formula  space group  system  method  remark  result
orthorhombic GeSi$_{3}$O$_{8}$  Immm  (010)-plane biaxial strain: -1.5%  rigid-ion Morse (force field)  -  strain-induced change in total energy 7.626 meV per atom; average in-plane stress (σ$_{xx}$ + σ$_{yy}$)/2 (tensile > 0) -9.676 GPa
rhombohedral Zn$_{5}$S$_{4}$Te  R3m  -  r2SCAN+D4  doubtful: it includes the strain energy of another functional's geometry  formation energy per atom -0.9 eV/atom